Simulation summary

Li4CuMn3(PO4)4 (Pm) was studied in r2SCAN+U, where its oxygen 2p occupation number per atom equals 5.1 and its occupied O 2p band center relative to the valence band maximum equals -4.49 eV.